First-principles data

Formula & Case & Theory & Remark & Binding energy offset of the tantalum 4f7/2 photoemission peak from the substrate's own peak [eV] \\
\hline
distorted form of the adsorbate-free c-TaN(100) surface & surface Ta atom (bonded to 5 N, and to Cl of the adsorbate; 0.6 Å below the adsorbate-free surface's top heavy atom; one of 3 alike) beside intact adsorbed SiHCl3, surface coverage 0.65 nm⁻² & RPBE ΔSCF on r2SCAN+rVV10 geometries & its lab check passed, but had no case like this; the thin slab distorts; the surface is metastable, as it has a lower form; partly dissociated, with a bond stretched by over 18%; the slab is probably too thin, so it may be 0.4 eV off; at best metastable, as a reacted form is lower & -0.06 \\